Computed values

compound; symmetry; functional; magnetic moment [μB per atom]
NbTiMoSe₆; P3m1; rVV10; 0.02